Computed values

Q: What does r2SCAN give for Hf2NbFe in P4/nmm?
A: The ρ_calc is 11.75 g/cc, the E_compound − E_competing phases is 69 meV per atom, the cohesive energy is 5.98 eV atom⁻¹ and the total density of states (TDOS) at EF is 0.87 per eV per atom.

Task: estimate the r2SCAN+U result for Y2Ni2O5 in P2/m.
Answer: largest site-resolved magnetic moment 1.71 Bohr magnetons, Js 0.00 T and energetic preference for ferromagnetism over the lowest-lying alternative ordering -42 meV per magnetic atom

Q: What does r2SCAN give for TiGeO3 in R-3?
A: The shear elastic modulus is 24 GPa and the modulus of elasticity is 58 GPa.

Q: What does r2SCAN+rVV10 give for GdFeO3-type BaZrS3(100) surface?
A: The surface energy γ is 0.7 J m⁻².